DFT results

formula  space group  theory  calculated density [g/cm³]  ΔE vs. competing phases [meV/atom]  cohesive energy per atom [eV/atom]  DOS at E_F [per eV per atom]
CoIr3  I4/mmm  DFT (r2SCAN)  19.46  3  6.52  0.73